First-principles data

Compound & Symmetry & Case & Theory & Remark & Result \\
\hline
SrMoPO$_{2}$ & P4/mmm & - & PET-MAD-S 1.6 (machine-learned potential) & - & V/N 15.7 Å3/atom \\
Rb$_{2}$MgMnF$_{6}$ & P4/mmm & +1.5% biaxial strain in the (001) plane & rSCAN & not the ground state & largest atomic spin magnetic moment 4.619 Bohr magnetons \\